[PET-OMat-S (machine-learned potential)] ordered In0.5Ga0.25Al0.25Sb0.5As0.5 (Pmm2): K0 = 47 GPa